Computed values

DFT-LDA gives triclinic NiC2N2S2 (space group P-1) a magnetic moment of 0.00 μB per atom. HSE06 hybrid DFT gives tetragonal FeCd2Ag (space group P4/mmm) (+3% biaxial strain in the (001) plane) a magnetic moment of 0.80 μB per atom. r2SCAN+rVV10 gives VMoSSe3 (space group P3m1) a magnetic moment of 0.16 μB per atom. HSE06 hybrid DFT predicts that monoclinic ScFePt2 (space group C2/m) has a magnetic moment of 0.76 μB per atom. HSE06 hybrid DFT gives triclinic CuGeF6 (space group P-1) (-0.5% biaxial strain in the (001) plane) a magnetic moment of 0.12 μB per atom. r2SCAN+SOC gives rhombohedral CrFeF6 (space group R-3) (remark: not the ground state) a magnetic moment of 1.00 μB per atom. HSE06+D3(BJ) gives FeAs2O (space group Pmc21) (-2.4% uniaxial strain along [100]) a magnetic moment of 0.00 μB per atom. AM05+U gives cubic Ba2IrZnO6 (space group Fm-3m) (remark: not the ground state) a magnetic moment of 0.24 μB per atom.